Simulation summary

monoclinic AlInGa2N2As2 in No. 6 | r2SCAN meta-GGA | minimum optical phonon frequency ω_min at the Γ point (imaginary modes negative) 78.49 cm^-1
rhombohedral ZrNbC2 in No. 166 | AM05 | cell volume per atom 11.8 Å³/atom
orthorhombic WMoIrCo in No. 47, biaxially strained by +2.4% in the (001) plane | HISS | minimum optical phonon frequency ω_min at the Γ point (imaginary modes negative) 114.4 cm^-1
cubic TaNbWMo in No. 216 | RPA@r2SCAN | formation enthalpy -0.11 eV/atom
monoclinic YAgSe2 in No. 12 | DFT (PBEsol) | static relative permittivity 15.3
tetragonal Sc2AsO2 in No. 139 | HSE06 hybrid DFT | electronic DOS in a window of about ±0.2 eV centered on the Fermi energy 0.107 states/eV per atom | G_H 25.90 GPa | modulus of elasticity (Hill average) 71.38 GPa | stiffness matrix element C11 164.8 GPa | stiffness matrix element C12 124.6 GPa | stiffness matrix element C13 35.07 GPa
tetragonal Hf3Ru2Au in No. 123 | r2SCAN meta-GGA | minimum optical phonon frequency ω_min at the Γ point (imaginary modes negative) 52.39 cm^-1
CuPbAsO4 in P-1 | DFT (PBEsol) | calculated energy gap 1.88 eV